Simulation summary

Formula & System & Method & First-shell B bond distance (max.) [Å] & Strain component in the direction normal to (100) [%] \\
\hline
CrB-type nickel monoboride & -1.2% biaxial strain parallel to (100) & DFT (PBEsol) & 1.770 & 1.482 \\